Calculated properties

CdHgS2 [R3m], +1.2% biaxial strain in the (0001) plane | PET-OMAD-S (machine-learned potential) | volume: 25.3 Å^3/atom
GeTe [P63/mmc] | LDA | near-Fermi-level density of states (DOS, window half-width ≈ 0.2 eV): 0.157 states/eV per atom | Fermi-surface average of vF: 6.468 10⁵ m/s
strontium magnesium niobate [P-3m1], +1% strain along the [11-20] axis, no transverse cell relaxation | WC | mh* (harmonic average over directions): 1.250 m₀
Ba2LaTaO6 [R-3] | r²SCAN+rVV10 | lowest zone-center optical phonon frequency (negative if imaginary): 33.84 1/cm